DFT results

Task: estimate the r2SCAN result for Ac5Rh2O12 [C2/m].
Answer: density 8.05 g/cm³, energy above competing phases -16 meV/atom, cohesive energy 6.02 eV/atom and states at Fermi level 0.19 per eV per atom

Task: estimate the the study of doping limits (r2SCAN, against HSE06's band edges) result for cubic Sn3Al4Ga6Mg3P16 [P-43n].
Answer: p-type doping limit above the valence-band top 0.93 eV, n-type doping limit below the conduction-band bottom 0.82 eV and lower doping limit 0.82 eV